| formula | symmetry | system | theory | lowest zone-centre optic mode frequency (negative when imaginary) [1/cm] |
|---|---|---|---|---|
| CdAg2GeSe2Te2 | #5 | +0.5% uniaxial deformation along [010] | PET-MAD-S 1.6 (machine-learned potential) | 30.08 |
| InZn3LaCa | #156 | lattice fixed to that of BaLaZn3In | MACE-MPA-0 (machine-learned potential) | 44.26 |
| Ag5Al | P4/mmm | -1.5% uniaxial strain along [100] | PBEsol | 57.01 |
| scandium(III) oxide (Sc2O3) | #12 | - | MACE-MPA-0+D3(BJ) (machine-learned potential) | 94.78 |